According to LAK, N incorporated on the O sublattice (next to 1 Hf and 1 Ti) in HfGeTi2O8 [P3] (12.5% N) has a net spin magnetic moment per cell of 1 μ_B and a maximum spin magnetic moment on a single atom of 0.602 μ_B.
According to LAK, ordered InSe0.5S0.5 [P6_3mc] (remark: doubtful: it includes the strain energy of another functional's geometry) has a ΔH_f of -0.76 eV per atom.
At the PBE+D3(BJ) level, BiAlS3 [P3m1] shows a calculated direct band gap of 1.574 eV.
In experiments on AlAs (F-43m), a = 5.661 Å (zincblende, 298 K) and the density is 3.76 g/cm³ (zincblende, calculated from lattice parameter). At the r²SCAN level, zinc-blende AlAs [F-43m] shows a cell parameter a of 5.676 Å, a theoretical density of 3.701 g/cm3, a mean distance to the closest neighbouring atom of 2.458 Å and a minimum interatomic distance of 2.458 Å.
According to r²SCAN, Ga incorporated on the C sublattice in CaZnC2O6 [R-3] (1 in 8) has a substitutional energy of 2.90 eV.
According to GGA-PBEsol, a neutral vacant N site (next to 6 Hf) in ordered Hf0.8Ti0.2N [I4/mmm] (50-atom cell) has an electronic DOS in a window of about ±0.4 eV centered on the Fermi energy of 0.341 states/eV per atom.
According to PET-OMat-S+D3(BJ) (machine-learned potential), ordered Cd0.5Hg0.5Cl2 [C2/m] has a ΔH_f of -1.08 eV per atom.
At the PET-OMat-S (machine-learned potential) level, K6InAs3 [P2_1/m] shows a volume per atom of 34.7 A^3/atom.
At the BLYP level, Fe2CoAl (110) [P4/mmm] (7.7 Å film) shows a work function φ of 4.02 eV.
As measured, ZnO (P63mc) has a Young's modulus of 123 GPa (298 K, isotropic average from single-crystal elastic constants) and a Poisson's ratio of 0.358 (single crystal). As measured, ZnO (hexagonal, P63mc) has a shear modulus of 45 GPa (polycrystal, 293 K). According to GGA-PBEsol, B3 ZnO has a shear modulus (VRH average) of 38.84 GPa, a VRH-averaged elastic modulus E of 107.0 GPa, an elastic stiffness constant C11 of 169.8 GPa, an elastic stiffness constant C12 of 133.0 GPa, an elastic stiffness constant C44 of 63.63 GPa and a Voigt-Reuss-Hill Poisson ratio ν_VRH of 0.377.
At the GGA-PBEsol level, Ga2AlP3 (100) [Imm2] (7.7 Å film) shows a mean distance to the closest neighbouring atom of 2.332 Å, a vertical distance between the film's topmost and bottommost nuclei of 6.227 Å and a minimum interatomic distance of 2.319 Å.
At the GGA-PBEsol level, HfZrCN (11-20) [P3m1] (8.0 Å film) shows an electronic DOS in a window of about ±0.2 eV centered on the Fermi energy of 0.504 states/eV per atom.
According to GGA-PBE, YScInN3 [Imm2] (remark: without LO-TO splitting) has a top zone-centre optical mode of 516 cm-1.
According to GGA-PBE, Ta4WC5 (010) [Immm] (8.8 Å film) (remark: doubtful: it includes the strain energy of another functional's geometry) has a surface energy σ of 1.58 J/m^2.
At the PET-OMat-S (machine-learned potential) level, Li4PbSe2I2 [P4/mmm] shows an elastic stiffness constant C44 of 8.08 GPa and a Voigt-Reuss-Hill Poisson ratio ν_VRH of 0.299.
According to GGA-PBE, the (11-20) surface of Ti2Sn [P63/mmc] (9.4 Å film) has an electronic DOS in a window of about ±0.2 eV centered on the Fermi energy of 0.922 states/eV per atom.